DFT results

FeIr5 (Cmmm), +2.4% uniaxial strain along [100], other dimensions held
functional: TPSS
calculated energy gap: 0.00 eV